Computed values

We ran LAK on Mg3Ag2P2S (P4/mmm) (at 4 GPa) and found that its calculated VBM–CBM gap is 0.00 eV.
When Ti2SiN (R-3m) (on the lattice of Ti2GeN) is calculated with DFT-HSE06, the calculated VBM–CBM gap is 0.00 eV.
When Nb5Te4 (I4/m) (+2.25% shear strain between [001] and [100]) is calculated with DFT-PBEsol, the calculated VBM–CBM gap is 0.00 eV.
We ran PBEsol+SOC on ZrCoGa5 (P4/mmm) and found that its calculated VBM–CBM gap is 0.00 eV.
We ran DFT-r2SCAN on Ca2Pd3AgSn4 (P-4m2) and found that its calculated VBM–CBM gap is 0.00 eV.
We ran DFT-HSE06 on Pb3F4Br2 (P-3m1) and found that its calculated VBM–CBM gap is 4.49 eV.
We ran DFT-PBEsol on In2Ga3P4As (Cm) (+1% uniaxial strain along [100]) and found that its calculated VBM–CBM gap is 0.70 eV.
When SnWO5 (C2) is calculated with M06-2X, the calculated VBM–CBM gap is 7.03 eV.
We ran DFT-HSE06 on ordered Ba0.5Ca0.5Sc2O4 (F-43m) and found that its calculated VBM–CBM gap is 5.10 eV.
We ran DFT-PBEsol on half-Heusler TiPtGe (F-43m) and found that its calculated VBM–CBM gap is 0.89 eV.
When ordered Mg0.25Zn0.75S0.25Te0.75 (Amm2) is calculated with MS2, the calculated VBM–CBM gap is 0.77 eV.
We ran LAK on Nb2Sn3Te10 (P-3m1) and found that its calculated VBM–CBM gap is 0.00 eV.
We ran vdW-DF3-opt2 on ordered V3Te0.5Se0.5 (P3) (at 6 GPa) and found that its calculated VBM–CBM gap is 0.00 eV.
When SrSiCl6 (Fm-3m) is calculated with TASK, the calculated VBM–CBM gap is 4.62 eV.
We ran DFT-HSE06 on Pb4AtI7 (Cm) and found that its calculated VBM–CBM gap is 2.83 eV.
When GdAgAl4Ge2 (R-3m) is calculated with DFT-HSE06, the calculated VBM–CBM gap is 0.00 eV.
When SrGeBr6 (Fm-3m) is calculated with DFT-HSE06, the calculated VBM–CBM gap is 1.35 eV.
When marcasite-type CoN2 is calculated with HSE12, the calculated VBM–CBM gap is 0.00 eV.
We ran BEEF-vdW on Pd3Cu2In2 (C2/m) and found that its calculated VBM–CBM gap is 0.00 eV.
When HfRh5Ni2 (I4/mmm) is calculated with DFT-PBEsol, the calculated VBM–CBM gap is 0.00 eV.
When ZrSc3N4 (Pm-3m) is calculated with DFT-r2SCAN, the calculated VBM–CBM gap is 0.00 eV.
We ran sX-LDA on In4NPAs2 (P3m1) and found that its calculated VBM–CBM gap is 0.00 eV.
We ran GW (G0W0 from r²SCAN) on KGaBr6 (P1) and found that its calculated VBM–CBM gap is 5.01 eV.
When HfTa3C2 (C2/m) is calculated with DFT-PBEsol, the calculated VBM–CBM gap is 0.00 eV.
When C3Se8 (P-1) is calculated with rev-vdW-DF2, the calculated VBM–CBM gap is 0.86 eV.
We ran DFT-HSE06 on ordered HgS0.375Se0.5Te0.125 (P4/mmm) and found that its calculated VBM–CBM gap is 0.00 eV.
We ran WC on InBi (P4/nmm) (+0.8% biaxial strain in the (110) plane) and found that its calculated VBM–CBM gap is 0.00 eV.
We ran v2-sregTM on Pt2NiSi (Fmmm) and found that its calculated VBM–CBM gap is 0.00 eV.
We ran DFT-PBEsol on Hg2ZnSb2 (P3m1) (-1% biaxial strain in the (0001) plane) and found that its calculated VBM–CBM gap is 0.00 eV.
When Ba2CaRuO6 (I4/m) is calculated with PBEsol+DMFT (remark: not the ground state), the calculated VBM–CBM gap is 0.00 eV.
We ran DFT-PBEsol on MoCo2PtSi5 (Cm) (on the lattice of MoCo2NiSi5) and found that its calculated VBM–CBM gap is 0.00 eV.
When C28H12F4N4O2S2 (P-1) is calculated with HSE06+D3, the calculated VBM–CBM gap is 0.75 eV.